Computed values

| Compound | Space group | Functional | Result |
|---|---|---|---|
| RhSbS | P2₁3 | a model fitted to full electron-phonon transport (PBEsol, on bands fitted to HSE06's, with spin-orbit coupling) | highest direction-averaged electron power factor (PF), modelled by a fit to full matrix elements 17 μW/(cm K²) |
| CaGe3Se4 | Pm | DD-r²SCANH with spin-orbit coupling | offset of the lowest direct gap above the band gap computed with DD-r²SCANH 0.01 eV |